Simulation summary

TaFeGe [P6₃mc, no. 186], Nb-for-Ta substitution, 1 in 12 / r²SCAN+rVV10 (remark: doubtful: it includes the strain energy of another functional's geometry) / substitutional energy: -0.2 eV
titanium trisulfide [P2₁/m, no. 11], Te-for-S substitution (site 2 of 3), 1 in 24 / SCAN+rVV10 / substitutional energy: 0.9 eV
dipotassium disulfide [P6̄2m, no. 189], N-for-S substitution (site 1 of 2), 1 in 18 / SevenNet-0 (machine-learned potential) / substitutional energy: 2.5 eV
MoSTe [Pnma, no. 62], Br-for-S substitution, 1 in 8 / r²SCAN+D3(BJ) / substitutional energy: 1.6 eV
ordered Ge₀.₁₂₅Si₀.₈₇₅ [C2/m, no. 12], Sb-for-Ge substitution, 1 in 6 / r²SCAN+rVV10+SOC (remark: doubtful: it includes the strain energy of another functional's geometry) / substitutional energy: 1.1 eV
orthorhombic PtSi [Pnma], Mg substituting for Pt, 1 in 16 / r2SCAN meta-GGA / substitutional energy: 1.9 eV
Sr₂Pt₄Zn₃Ga [C222, no. 21], Au-for-Zn substitution (4-fold site), 1 in 9 / MS-B86bl (remark: doubtful: it includes the strain energy of another functional's geometry) / substitutional energy: 0.6 eV
Ti₂Al [I4/mmm, no. 139], Cd-for-Al substitution, 1 in 9 / r2SCAN meta-GGA / substitutional energy: 0.9 eV
AgP₂BiS₆ [P1̄, no. 2], Cl-for-S substitution (site 2 of 6), 1 in 24 / DFT (PBEsol) / substitutional energy: 0.6 eV
stannite Cu₂HgGeS₄ [I4̄2m, no. 121], Si-for-Hg substitution, 1 in 4 / SevenNet-l3i5 (machine-learned potential) / substitutional energy: 0.2 eV
In₂AlSb₃ [Cmc2₁, no. 36], Ge-for-Al substitution, 1 in 4 / vdW-DF2 (remark: doubtful: it includes the strain energy of another functional's geometry) / substitutional energy: 0.3 eV
TiTaN [P3m1, no. 156], C-for-N substitution, 1 in 9 / r²SCAN+D3(BJ)-ATM / substitutional energy: 1.5 eV
LaCo [R3̄m, no. 166], Ni-for-Co substitution, 1 in 14 / WC (remark: doubtful: it includes the strain energy of another functional's geometry) / substitutional energy: -0.3 eV
Ti₂Pd₃Te₈Se₂ [P3m1, no. 156], Nb-for-Ti substitution (next to 3 Se and 3 Te), 1 in 6 / HSE06+D3(BJ) / substitutional energy: 1.5 eV
Ag₃Ga₂AlSe₆ [I4̄, no. 82], Sn-for-Ga substitution (site 2 of 3), 1 in 4 / SCAN+rVV10 (remark: doubtful: it includes the strain energy of another functional's geometry) / substitutional energy: 1.5 eV
Pd4NiCu3 [P4/mmm], Co substituting for Cu (site 2 of 3), 1 in 12 / DFT (PBEsol) / substitutional energy: 0.5 eV
Hg₂Zn₃Se₃Te₂ [Cm, no. 8], In-for-Zn substitution (site 1 of 3), 1 in 9 / PET-OMat-S+D3(BJ) (machine-learned potential) / substitutional energy: 0.5 eV
ζ′-Au₅Sn, Re-for-Au substitution (next to 10 Au and 2 Sn), 1 in 20 / r2SCAN meta-GGA (remark: doubtful) / substitutional energy: 2.6 eV
Ti₄IrCo [P4/mmm, no. 123], Hf-for-Ti substitution (next to 4 Co, 1 Ir and 9 Ti), 1 in 16 / HSE06 hybrid DFT / substitutional energy: 0.3 eV
kagome-staircase nickel orthovanadate, Ir-for-vanadium substitution, 1 in 4 / r2SCAN meta-GGA / substitutional energy: 8.3 eV
La₅Si₃O [P6₃/mcm, no. 193], Cl-for-O substitution, 1 in 4 / DFT (PBEsol) / substitutional energy: 2.3 eV
Mn2Ga5 [P4/mbm], Ti substituting for Mn, 1 in 12 / r2SCAN meta-GGA (remark: doubtful) / substitutional energy: -0.9 eV
Rh₅Sn₃ [Cmmm, no. 65], Ga-for-Sn substitution (8-fold site), 1 in 12 / MACE-MPA-0 (machine-learned potential) / substitutional energy: -0.4 eV
AgZnGa [I4mm], In substituting for Zn, 1 in 9 / r2SCAN meta-GGA (remark: doubtful) / substitutional energy: 0.4 eV
kesterite-type CZGS, In-for-Ge substitution, 1 in 4 / HSE06 hybrid DFT (remark: doubtful: it includes the strain energy of another functional's geometry) / substitutional energy: 0.4 eV
ordered Cd₀.₂Zn₀.₈O [I4̄m2, no. 119], Cu-for-Cd substitution, 1 in 5 / DFT (PBEsol) / substitutional energy: 1.5 eV
LaRhP [I4₁md, no. 109], Sb-for-P substitution, 1 in 10 / r²SCAN+SOC (remark: doubtful: it includes the strain energy of another functional's geometry) / substitutional energy: 1.1 eV
Ga6SbAs5 [P31m], Be substituting for Ga (site 2 of 3), 1 in 18 / DFT (PBEsol) (remark: doubtful) / substitutional energy: 0.5 eV
Pt₈In₂P [Cmmm, no. 65], Cd-for-In substitution, 1 in 6 / PET-MAD-S 1.6 (machine-learned potential) / substitutional energy: 0.7 eV
wolframite-type nickel molybdate, Fe-for-Ni substitution, 1 in 4 / DFT (PBEsol) (remark: not the ground state) / substitutional energy: -0.9 eV
Mg₂ZrTiO₆ [P4mm, no. 99], Ta-for-Ti substitution, 1 in 4 / r2SCAN meta-GGA / substitutional energy: 1.5 eV
antimony triselenide, S-for-Se substitution (site 1 of 2) in a sheet, 1 in 18 / PET-OMat-S (machine-learned potential) / substitutional energy: 0.0 eV